Calculated properties

- bare (0001) β-Si$_3$N$_4$, C atom (in C3H9Si; bonded to 3 H and Si; C-Si 1.86 Å) of the adsorbed product of the step SiMe3(NMe2) → SiMe3* + NMe2*, coverage 0.67 per nm²: r2SCAN ΔSCF on r2SCAN+rVV10 geometries (remark: not checked against measurements; the surface is metastable, as it has a lower form; the product may have lower forms) ΔBE(C 1s) vs. C bonded to 3 H and 1 Si in Me3SiNMe2(g) -0.50 eV, C 1s XPS binding energy shift due to initial-state effects, relative to C attached to 3 H and Si in N-(trimethylsilyl)dimethylamine (TMSDMA) vapor 0.81 eV, final-state component of the C 1s CLS vs C bonded to 3 H and Si in Me3SiNMe2(g) -1.31 eV
- α-cristobalite SiO2(101) with 4.9 single silanols per nm², C atom (in C5H13O2Si; bonded to 2 H, C and Si) of the adsorbed product of the step O-H* + Si(nPr)(OMe)3 → O-Si(nPr)(OMe)2* + MeOH, coverage 0.61 per nm²: PBEsol ΔSCF on r2SCAN+rVV10 geometries (remark: not checked against measurements; the product may have lower forms) core-level C 1s binding-energy shift (relative to C bonded to 2 H, C and Si in gaseous Si(nPr)(OMe)3) 0.39 eV
- bare Mo(110), C atom (in C8H10O2Ru; bonded to 2 H, C and Ru; one of 2 alike) of reacted tricarbonyl(2,3-dimethylbutadiene)ruthenium (split into C8H10O2Ru (on Mo) and CO (on Mo)), coverage 0.89 per nm²: r2SCAN ΔSCF on r2SCAN+rVV10 geometries (remark: not checked against measurements; other products may be lower) core-level C 1s binding-energy shift (relative to C bonded to 2 H, C and Ru in gaseous Ru(dmbd)(CO)3, after adding the adsorbate-free surface's work function) -1.51 eV, initial-state part of the C 1s shift (relative to C bonded to 2 H, C and Ru in gaseous Ru(dmbd)(CO)3, after adding the adsorbate-free surface's work function) 0.67 eV, final-state (screening) part of the C 1s shift (relative to C bonded to 2 H, C and Ru in gaseous Ru(dmbd)(CO)3, after adding the adsorbate-free surface's work function) -2.18 eV
- bare Si(100), with buckled dimers (p(2×2)), C atom (in C2H5O; bonded to 2 H, O and C) of reacted Si(OEt)4 (split into C6H15O3Si (on Si) and C2H5O (on Si)), coverage 0.85 per nm²: r2SCAN ΔSCF on r2SCAN+rVV10 geometries (remark: not checked against measurements; other products may be lower) core-level C 1s binding-energy shift (relative to C bonded to 2 H, O and C in gaseous Si(OEt)4) -0.40 eV, initial-state part of the C 1s shift (relative to C bonded to 2 H, O and C in gaseous Si(OEt)4) 1.28 eV, final-state (screening) part of the C 1s shift (relative to C bonded to 2 H, O and C in gaseous Si(OEt)4) -1.68 eV
- bare RuAl(110), C atom (bonded to H, O and 2 C) of intact adsorbed AlMe2(OiPr), coverage 1.00 per nm²: PBEsol ΔSCF on r2SCAN+rVV10 geometries (remark: not checked against measurements; at best metastable, as a reacted form is lower) core-level C 1s binding-energy shift (relative to C bonded to H, O and 2 C in gaseous AlMe2(OiPr), after adding the adsorbate-free surface's work function) -0.52 eV
- Ir(111)-(2×2) with 0.25 ML of O in fcc sites, C atom (in C14H17Ru; bonded to 2 H and 2 C; one of 2 alike) of the adsorbed product of the step Ru(EtCp)2 → C14H17Ru* + H* (Ru(EtCp)2 dissociates at a C-H bond of an ethyl's CH3), coverage 0.98 per nm²: RPBE ΔSCF on r2SCAN+rVV10 geometries (remark: not checked against measurements; the product may have lower forms) core-level C 1s binding-energy shift (relative to C bonded to 2 H and 2 C in gaseous Ru(EtCp)2, after adding the adsorbate-free surface's work function) -1.23 eV
- adsorbate-free Ru (0001) facet, C atom (in CH3; bonded to 3 H, and to 3 Ru of the surface) of the adsorbed product of the step NMe2* → NMe* + CH3* (earlier: NMe2 is adsorbed alone), coverage 0.99 per nm²: RPBE ΔSCF on r2SCAN+rVV10 geometries (remark: not checked against measurements; the product may have lower forms) core-level C 1s binding-energy shift (relative to C bonded to 3 H and N in gaseous HNMe2, after adding the adsorbate-free surface's work function) -2.25 eV
- hydroxylated α-Al$_2$O$_3$(0001) slab carrying 15.3 bridging OH groups per square nanometer of surface, C atom (in C9H17N2Zr; bonded to 3 H and N; one of 4 alike) of the adsorbed product of the step O-H* + ZrCp(NMe2)3 → O-Zr(C5H5)(NMe2)2* + HNMe2, coverage 0.73 per nm²: PBEsol ΔSCF on r2SCAN+rVV10 geometries (remark: not checked against measurements; the product may have lower forms) carbon 1s binding energy minus that of carbon bonded to 3 hydrogen atoms and one nitrogen atom in gaseous ZrCp(NMe2)3 -1.55 eV
- bare Rh(111), C atom (bonded to H and 2 C, and to Rh of the surface; one of 2 alike) of intact adsorbed pyrrole, coverage 1.01 per nm²: r2SCAN ΔSCF on r2SCAN+rVV10 geometries (remark: not checked against measurements) core-level C 1s binding-energy shift (relative to C bonded to H and 2 C in gaseous pyrrole, after adding the adsorbate-free surface's work function) -0.27 eV, initial-state part of the C 1s shift (relative to C bonded to H and 2 C in gaseous pyrrole, after adding the adsorbate-free surface's work function) 2.81 eV, final-state (screening) part of the C 1s shift (relative to C bonded to H and 2 C in gaseous pyrrole, after adding the adsorbate-free surface's work function) -3.08 eV
- amorphous HfO$_2$ surface with OH at an areal density of 6.7 nm⁻², C atom (bonded to O and 2 C, and to O of the surface) of intact adsorbed acetone, coverage 0.84 per nm²: r2SCAN ΔSCF on r2SCAN+rVV10 geometries (remark: not checked against measurements; one small patch, and a learned potential made the glass; a bond of the surface opens) core-level C 1s binding-energy shift (relative to C bonded to O and 2 C in gaseous acetone) -1.16 eV, initial-state part of the C 1s shift (relative to C bonded to O and 2 C in gaseous acetone) 0.61 eV, final-state (screening) part of the C 1s shift (relative to C bonded to O and 2 C in gaseous acetone) -1.77 eV
- adsorbate-free W (110) facet, C atom (bonded to H and 2 C, and to 2 W of the surface; C-C 1.44 to 1.45 Å, C-surface W 2.56 to 2.57 Å) of intact adsorbed PhSH, coverage 0.88 per nm²: PBEsol ΔSCF on r2SCAN+rVV10 geometries (remark: not checked against measurements; at best metastable, as a reacted form is lower) core-level C 1s binding-energy shift (relative to C bonded to H and 2 C in gaseous PhSH, 1.39 and 1.39 Å from its heavy neighbours, after adding the adsorbate-free surface's work function) -0.71 eV
- bare CoSi2(111), ending in a Si-Co-Si trilayer, C atom (bonded to 3 H and N; one of 6 alike) of intact adsorbed ZrCp(NMe2)3, coverage 0.91 per nm²: PBEsol ΔSCF on r2SCAN+rVV10 geometries (remark: not checked against measurements) shift in carbon 1s binding energy from that of carbon bonded to 3 H and N in gaseous cyclopentadienyl tris(dimethylamino)zirconium, after addition of the adsorbate-free surface's work function -0.22 eV